Compound & Space group & System & Functional & Theoretical energy gap [eV] \\
\hline
cubic Fe$_3$Cd & #223 & - & PBEsol+DMFT & 0.00 \\
trigonal TiMn$_2$Se$_6$ & #164 & at 4 GPa & LDA & 0.00 \\